DFT results

Compound & Space group & Method & Density of states within about 0.4 eV of the Fermi level [states/eV per atom] \\
\hline
PtPd3Ni2Si3 & Amm2 & DFT (PBE) & 0.232 \\